- anatase HfO2, neutral O(i), 30-atom cell, Hf-rich: PBE (remark: doubtful: it includes the strain energy of another functional's geometry) energy of formation 6.22 eV
- La4Ti5Te3O24 (space group P1), neutral Ti vacancy (site 1 of 5), 36-atom cell, from the pure elements: MACE-MPA-0 (machine-learned potential) energy of formation 9.94 eV